Calculated properties

CaPtO3 (space group P6322); HSE06 (remark: doubtful); average electron effective mass 1.60 m_0
InGa3Se4 (space group R3m), on the lattice of InGa3S4; r²SCAN+D3(BJ); average electron effective mass 0.40 m_0